First-principles data

Fe2ZrSi2 (space group I4/mmm), -1.2% (001) biaxial strain | DFT (PBEsol) | lattice constant a 3.762 Å | lattice constant c 9.438 Å | density 6.443 g/cm³ | mean distance to the nearest neighbour 2.357 Å | shortest distance from Fe to its first shell of neighbours 2.219 Å | longest distance from Fe to its first shell of neighbours 2.219 Å
SnGeSi2O8 (space group Imm2) | DFT (r2SCAN) | lattice constant a 6.147 Å | lattice constant b 6.307 Å | lattice constant c 5.740 Å | density 5.604 g/cm³ | mean distance to the nearest neighbour 1.802 Å | shortest distance from Ge to its first shell of neighbours 1.874 Å
WMoGe2Si2 (space group P4mm), uniaxial strain ∥ [110]: -0.5% | DFT (PBE) | lattice constant a 3.274 Å | lattice constant c 8.096 Å | density 9.209 g/cm³ | mean distance to the nearest neighbour 2.642 Å | shortest distance from Si to its first shell of neighbours 2.636 Å | longest distance from Si to its first shell of neighbours 2.773 Å
SnSi4Ge5 (space group R3m), +1% (11-20) biaxial strain | DFT (PBE) | lattice constant a 4.067 Å | lattice constant c 50.24 Å | density 4.145 g/cm³ | mean distance to the nearest neighbour 2.462 Å | shortest distance from Sn to its first shell of neighbours 2.584 Å | longest distance from Sn to its first shell of neighbours 2.637 Å
W2CoNiSi2 (space group R-3m) | DFT (PBEsol) | lattice constant a 3.942 Å | lattice constant c 19.56 Å | density 10.25 g/cm³ | mean distance to the nearest neighbour 2.407 Å
ZrTi3O8 (space group C222), +0.8% (010) biaxial strain | DFT (PBE) | lattice constant a 5.487 Å | lattice constant b 9.906 Å | lattice constant c 5.495 Å | density 4.034 g/cm³ | mean distance to the nearest neighbour 1.965 Å | shortest distance from O to its first shell of neighbours 1.934 Å
HfSSe (space group P3m1), uniaxial strain ∥ [0001]: -1.5% | PBE+D3(BJ) | lattice constant a 3.660 Å | lattice constant c 5.836 Å | density 7.103 g/cm³ | mean distance to the nearest neighbour 2.577 Å | shortest distance from Hf to its first shell of neighbours 2.533 Å | longest distance from Hf to its first shell of neighbours 2.666 Å
Ga8SeS7 (space group P3m1), pressurized to 1 GPa | PBE+D3(BJ) | lattice constant a 3.591 Å | lattice constant c 30.42 Å | density 4.211 g/cm³ | mean distance to the nearest neighbour 2.349 Å | shortest distance from Ga to its first shell of neighbours 2.338 Å | longest distance from Ga to its first shell of neighbours 2.438 Å